cubic WN (Pm3̄m), Hᵢ, lowest-energy site, H coordinated by 6 W, relative to gas-phase H₂
functional: RPBE on rescaled r²SCAN geometries
remark: not checked against measurements
solution energy (without zero-point energy): 0.25 eV
solution energy (with zero-point energy from r2SCAN): 0.26 eV

Al₂O₃ (amorphous), one H2 molecule, lowest-energy interstitial site of one cell, centre 2.08 Å from the nearest pristine host atom, shortest contact with the host H···O 2.00 Å
functional: r²SCAN on r²SCAN+rVV10 geometries
remark: not checked against measurements; a learned potential made the glass
solution energy (from the free gas, negative if bound): 0.29 eV